DFT results

Compound & Symmetry & Case & Theory & Remark & Result \\
\hline
Ta2WVS8 & P3m1 & neutral vacancy on the Ta sublattice (v_Ta) (site 2 of 2), supercell of 36 atoms & N12 & doubtful & total spin moment m$_{s}$ of the cell 2.599 μ_B \\
chalcopyrite CuBSe$_{2}$ & No. 122 & point defect Fe$_\text{B}$, 1 in 10 & DFT-PBEsol & doubtful: the moment doesn't fit the electron count, so bands are partly filled on this k-mesh & total spin moment m$_{s}$ of the cell 4.185 μ_B; largest local magnetic moment (spin contribution) 3.006 μ_B \\
Zn3GeTe2F6 & C2 & Bi substituting for Te, 12.5% Bi & r2SCAN+D3(BJ) & - & total spin moment m$_{s}$ of the cell 1 μ_B; largest local magnetic moment (spin contribution) 0.274 μ_B \\
Ca$_{4}$IrO$_{6}$ & No. 167 & point defect Mg$_\text{Ca}$ (6-fold site), 1 in 16 & DFT-PBEsol & - & total spin moment m$_{s}$ of the cell 3.986 μ_B; largest local magnetic moment (spin contribution) 0.576 μ_B \\
zinc-blende ZnTe & - & point defect Ru$_\text{Zn}$, 1 in 16 & DFT-r2SCAN & - & total spin moment m$_{s}$ of the cell 2 μ_B; largest local magnetic moment (spin contribution) 1.466 μ_B \\
Ba6Ni2SiO7 & P1 & far pair & r2SCAN+rVV10 & - & total spin moment m$_{s}$ of the cell 6 μ_B; largest local magnetic moment (spin contribution) 1.405 μ_B \\
β-Ga$_{2}$O$_{3}$ & - & point defect Ni$_\text{Ga}$ (6-fold site), 25% Ni & HISS & - & total spin moment m$_{s}$ of the cell 1 μ_B; largest local magnetic moment (spin contribution) 0.857 μ_B \\
rock-salt SrO & No. 225 & point defect Rb$_\text{Sr}$, 1 in 16 & DFT-PBEsol & - & total spin moment m$_{s}$ of the cell 1 μ_B; largest local magnetic moment (spin contribution) 0.144 μ_B \\
In$_{3}$Al$_{4}$AsSb$_{6}$ & No. 160 & point defect V$_\text{In}$[0] (next to 1 As and 3 Sb), 42-atom cell & DFT-r2SCAN & doubtful: the moment doesn't fit the electron count, so bands are partly filled on this k-mesh & total spin moment m$_{s}$ of the cell 0.723 μ_B; largest local magnetic moment (spin contribution) 0.188 μ_B \\
Ba3CoTa2O9 & P-3m1 & W substituting for Ta, 1 in 4 & r2SCAN+rVV10 & - & total spin moment m$_{s}$ of the cell 5 μ_B; largest local magnetic moment (spin contribution) 2.451 μ_B \\
BaAgSF & No. 129 & point defect As$_\text{S}$, 1 in 8 & DD-r2SCANH & doubtful & total spin moment m$_{s}$ of the cell 1 μ_B \\
RaHN & No. 107 & point defect H$_\text{i}$[0], 24-atom cell & DFT-PBEsol & - & total spin moment m$_{s}$ of the cell 1 μ_B; largest local magnetic moment (spin contribution) 0.189 μ_B \\
RbBrCl$_{2}$ & No. 194 & point defect Se$_\text{Br}$, 1 in 8 & revTPSS & - & total spin moment m$_{s}$ of the cell 1 μ_B; largest local magnetic moment (spin contribution) 0.486 μ_B \\
K$_{2}$MgH$_{4}$Cr$_{2}$O$_{10}$ & No. 2 & point defect Ta$_\text{Cr}$, 1 in 6 & DFT-r2SCAN & - & total spin moment m$_{s}$ of the cell 1 μ_B; largest local magnetic moment (spin contribution) 0.761 μ_B \\
MgCd$_{2}$Zn$_{5}$O$_{8}$ & No. 6 & point defect V$_\text{Zn}$[0] (site 2 of 5), 32-atom cell & DFT-r2SCAN & - & total spin moment m$_{s}$ of the cell 1.972 μ_B; largest local magnetic moment (spin contribution) 0.352 μ_B \\
epsilon-FeSi & - & point defect Sn$_\text{Fe}$, 1 in 16 & DFT-PBEsol & - & total spin moment m$_{s}$ of the cell 2 μ_B; largest local magnetic moment (spin contribution) 0.358 μ_B \\
Ba$_{2}$LaTaO$_{6}$ & No. 12 & point defect Pb$_\text{Ta}$, 1 in 4 & DFT-PBEsol & - & total spin moment m$_{s}$ of the cell 1 μ_B; largest local magnetic moment (spin contribution) 0.130 μ_B \\
MgZnSnO4 & Cm & neutral Sn vacancy (4-fold site), 28-atom cell & optB88-vdW & - & total spin moment m$_{s}$ of the cell 3.998 μ_B; largest local magnetic moment (spin contribution) 0.537 μ_B \\
Sn$_{2}$ZrF$_{8}$ & No. 12 & point defect Au$_\text{Sn}$, 1 in 6 & r2SCAN+rVV10 & - & total spin moment m$_{s}$ of the cell 1 μ_B; largest local magnetic moment (spin contribution) 0.430 μ_B \\
ZnAl$_{2}$Se$_{3}$Te & No. 1 & point defect V$_\text{Al}$[0] (site 2 of 2), 35-atom cell & DFT-PBEsol & - & total spin moment m$_{s}$ of the cell 0.925 μ_B; largest local magnetic moment (spin contribution) 0.223 μ_B \\
BaVF$_{6}$ & No. 166 & point defect In$_\text{V}$, 12.5% In & DFT-PBEsol & - & total spin moment m$_{s}$ of the cell 6 μ_B; largest local magnetic moment (spin contribution) 0.706 μ_B \\
delafossite CuGaO2 & R-3m & Ru substituting for Ga, 25% Ru & DFT-r2SCAN & - & total spin moment m$_{s}$ of the cell 1 μ_B; largest local magnetic moment (spin contribution) 0.838 μ_B \\
InRhF$_{6}$ & No. 12 & point defect V$_\text{F}$[0] (site 2 of 2), 32-atom cell & vdW-DF & - & total spin moment m$_{s}$ of the cell 1 μ_B; largest local magnetic moment (spin contribution) 0.835 μ_B \\
Ga$_{4}$BAs$_{5}$ & No. 160 & point defect V$_\text{As}$[0] (site 3 of 5), 70-atom cell & DFT-PBEsol & doubtful: the moment doesn't fit the electron count, so bands are partly filled on this k-mesh & total spin moment m$_{s}$ of the cell 0.778 μ_B; largest local magnetic moment (spin contribution) 0.121 μ_B \\
Ga4B3As7 & Cm & Zn substituting for Ga (site 3 of 4), 1 in 12 & DFT-r2SCAN & doubtful & total spin moment m$_{s}$ of the cell 0.250 μ_B; largest local magnetic moment (spin contribution) 0.026 μ_B \\
ZrMoO$_{4}$ & No. 141 & point defect Hf$_\text{Zr}$, 1 in 4 & DFT-r2SCAN & - & total spin moment m$_{s}$ of the cell 8 μ_B; largest local magnetic moment (spin contribution) 1.445 μ_B \\
Cu$_{2}$SO$_{5}$ & No. 12 & point defect F$_\text{O}$ (site 3 of 4), 1 in 20 & DFT-r2SCAN & - & total spin moment m$_{s}$ of the cell 7 μ_B; largest local magnetic moment (spin contribution) 0.650 μ_B \\
B$_{6}$PAs$_{3}$Sb$_{2}$ & No. 156 & point defect V$_\text{P}$[0], 48-atom cell & DFT-r2SCAN & - & total spin moment m$_{s}$ of the cell 1 μ_B \\
Rb2KMnF6 & I4/m & S substituting for F (4-fold site), 1 in 18 & TM & - & total spin moment m$_{s}$ of the cell 11 μ_B; largest local magnetic moment (spin contribution) 3.640 μ_B \\
chalcopyrite MgSiP$_{2}$ & - & point defect Co$_\text{Mg}$, 1 in 16 & DFT-PBEsol & - & total spin moment m$_{s}$ of the cell 3 μ_B; largest local magnetic moment (spin contribution) 1.811 μ_B \\
Ga2AlAs2Sb & Pm & neutral As vacancy (site 4 of 4), 24-atom cell & PBE0 & doubtful & total spin moment m$_{s}$ of the cell 0.000 μ_B; largest local magnetic moment (spin contribution) 0.000 μ_B \\
Sc$_{7}$NiI$_{12}$ & No. 148 & point defect V$_\text{I}$[0] (site 1 of 2), 40-atom cell & r2SCAN+rVV10 & - & total spin moment m$_{s}$ of the cell 3 μ_B; largest local magnetic moment (spin contribution) 0.697 μ_B \\